[r²SCAN] La4TaAs2Te [P2/m]: average volume per atom = 30.8 Å^3/atom
[HSE06] SrO3 [P-421m]: average volume per atom = 12.6 Å^3/atom
[HSE06] strontium trisulfide (SrS3) [Aea2], biaxially strained by -1.2% in the (001) plane: average volume per atom = 25.2 Å^3/atom
[HSE06+D3] Zr2Pt3SSe9 [Cm]: average volume per atom = 22.7 Å^3/atom
[rev-vdW-DF2] Pd3TeSSe4 [P3m1], biaxially strained by +0.5% in the (0001) plane: average volume per atom = 20.2 Å^3/atom
[r²SCAN] hafnium tin oxide HfSnO4 [I-4m2]: average volume per atom = 13.8 Å^3/atom
[PBEsol] titanium platinum nickel silicide Ti2PtNiSi2 [R3m]: average volume per atom = 15.4 Å^3/atom
[PET-MAD-S 1.6 (machine-learned potential)] KCaClBr2 [Cmcm]: average volume per atom = 30.8 Å^3/atom